{"formula": "BaSrPd2P2", "sg": "P-3m1", "case": "(11-20) surface, 8.3 Å film", "xc": "DFT (PBEsol)", "density of states within about 0.2 eV of the Fermi level [states/eV per atom]": 0.746}